HSE06 predicts that Ga_Zr-Ta_Zr in baddeleyite (ZrO2) (charge +1, spin 1/2, about C1 symmetry, nucleus: O with 1 Ga at 2.15 Å and 2 Zr at 2.27 to 2.30 Å, with the most spin) (remark: a lower, rearranged state exists) has a ¹⁷O HFC principal value Aii (lowest in magnitude) of 79.6 MHz, an oxygen-17 hyperfine interaction tensor eigenvalue with the middle absolute value of 81.7 MHz, a largest-magnitude principal value of the ¹⁷O hyperfine tensor of -308 MHz and a core contribution to the ¹⁷O Fermi contact term of 111 MHz. HSE06 predicts that Ca_Hf-W_Hf in monoclinic HfO2 in No. 14 (charge -2, spin 1, about C1 symmetry, nucleus: O with 2 Hf at 2.04 to 2.09 Å and 1 W at 2.07 Å, 2.07 Å from the atom with the most spin) has a ¹⁷O HFC principal value Aii (lowest in magnitude) of -2.64 MHz, an oxygen-17 hyperfine interaction tensor eigenvalue with the middle absolute value of 2.93 MHz, a largest-magnitude principal value of the ¹⁷O hyperfine tensor of 7.48 MHz and a core contribution to the ¹⁷O Fermi contact term of 2.02 MHz. HSE06 predicts that a vanadium-on-aluminum substitution in α-Al2O3 in No. 167 (charge +1, spin 1/2, about C1 symmetry, nucleus: O with 3 Al at 1.87 to 2.01 Å and 1 V at 1.88 Å, 1.88 Å from the atom with the most spin) has a ¹⁷O HFC principal value Aii (lowest in magnitude) of 6.39 MHz, an oxygen-17 hyperfine interaction tensor eigenvalue with the middle absolute value of -9.75 MHz, a largest-magnitude principal value of the ¹⁷O hyperfine tensor of 10.3 MHz and a core contribution to the ¹⁷O Fermi contact term of 1.26 MHz. HSE06 predicts that Zr_Si-Na_i in alpha-quartz SiO2 (charge 0, spin 1/2, about C1 symmetry, nucleus: O with 1 Si at 1.58 Å, 1 Zr at 2.06 Å and 1 Na at 2.14 Å, 2.06 Å from the atom with the most spin) (remark: this charge is never the stable one) has a ¹⁷O HFC principal value Aii (lowest in magnitude) of -5.40 MHz, an oxygen-17 hyperfine interaction tensor eigenvalue with the middle absolute value of -6.61 MHz, a largest-magnitude principal value of the ¹⁷O hyperfine tensor of -15.3 MHz and a core contribution to the ¹⁷O Fermi contact term of 1.57 MHz. HSE06 predicts that Ca_Ga-Li_i in monoclinic Ga2O3 (charge +1, spin 1/2, on the Ga site with 6 O at a mean 2.00 Å, about C1 symmetry, nucleus: O with 2 Ga at 1.91 to 2.07 Å and 1 Ca at 2.31 Å, with the most spin) has a ¹⁷O HFC principal value Aii (lowest in magnitude) of 69.1 MHz, an oxygen-17 hyperfine interaction tensor eigenvalue with the middle absolute value of 72.1 MHz, a largest-magnitude principal value of the ¹⁷O hyperfine tensor of -309 MHz and a core contribution to the ¹⁷O Fermi contact term of 107 MHz. HSE06 gives Mn_Hf in hafnon (HfSiO4) (charge +2, spin 5/2, about Cs symmetry, nucleus: O with 1 Si at 1.63 Å and 2 Hf at 2.14 to 2.24 Å, 5.12 Å from the atom with the most spin, mean of 2 alike) a ¹⁷O HFC principal value Aii (lowest in magnitude) of -0.08 MHz, an oxygen-17 hyperfine interaction tensor eigenvalue with the middle absolute value of -0.15 MHz, a largest-magnitude principal value of the ¹⁷O hyperfine tensor of -5.78 MHz and a core contribution to the ¹⁷O Fermi contact term of 1.50 MHz.